When ScInO3 (scandium indium oxide) [R3c] (keeping the ScBiO3 lattice) is calculated with GGA-PBE, the average In-site bond length (6 nearest neighbors) is 2.310 Å.
When InSbTe3 [Cc] is calculated with GGA-PBE, the average In-site bond length (6 nearest neighbors) is 3.282 Å.
When ordered In2S0.5Se0.5Te2 [C2/m] is calculated with PBE+D3(BJ), the average In-site bond length (6 nearest neighbors) is 2.910 Å.
When YIn3Al2N6 (yttrium indium aluminum nitride) [Cm] is calculated with GGA-PBE, the average In-site bond length (6 nearest neighbors) is 2.584 Å.
We ran GGA-PBE on KInP2S7 [C2] and found that its average In-site bond length (6 nearest neighbors) is 2.668 Å.
When Sc2InN3 [C2/m] is calculated with DFT-LDA, the average In-site bond length (6 nearest neighbors) is 2.287 Å.
When InB3O6 [C2] is calculated with GGA-PBE, the average In-site bond length (6 nearest neighbors) is 2.224 Å.
When YInTaNbO8 [P2] is calculated with r²SCAN, the average In-site bond length (6 nearest neighbors) is 2.194 Å.